First-principles data

DD-RSH-CAM with spin-orbit coupling gives rhombohedral K4CdAs2 [R-3m, No. 166] a calculated Eg^dir − Eg (DD-RSH-CAM) of 0.01 eV.
DD-RSH-CAM with spin-orbit coupling predicts that rhombohedral ordered In1.5Ga0.5O3 [R-3, No. 148] has a calculated Eg^dir − Eg (DD-RSH-CAM) of 0.09 eV.
DD-RSH-CAM with spin-orbit coupling gives Sr4HfO6 [R-3c] a calculated Eg^dir − Eg (DD-RSH-CAM) of 0.00 eV.
DD-RSH-CAM with spin-orbit coupling predicts that triclinic Cu4Mo5O17 [P-1, No. 2] has a calculated Eg^dir − Eg (DD-RSH-CAM) of 0.01 eV.